First-principles data

When zinc orthostannate (Zn₂SnO₄) (Pbam, No. 55) is calculated with HSE, the calculated VBM–CBM gap is 3.12 eV.
We ran PBEsol+DMFT on Sn₂Rh (I4/mcm, No. 140) (under biaxial strain of +1% in the (110) plane) and found that its calculated VBM–CBM gap is 0.00 eV. In the lab, unstrained Sn2Rh (C16, I4/mcm) shows a band gap of 0 eV (a metal, no gap).